Computed values

According to r2SCAN+rVV10, the band of the Hf-O stretch of O bonded to Ga and Hf (mixed with the Ga-O stretch of O bonded to Ga and Hf; one mode per cell) at the reacting site after the step Ga-O-H* + HfCl4 → Ga-O-HfCl3* + HCl (earlier: GaMe3 binds at O-H and loses Me as CH4, then H2O replaces the grafted group's Me with OH, releasing CH4 (twice)) on α-cristobalite SiO2(101) surface with 4.9 single silanol groups per nm² (cell covering 1.6 square nanometres) (remark: not checked against measurements; the product may have lower forms) has a surface-normal component of the infrared intensity per cell of 76 km/mol.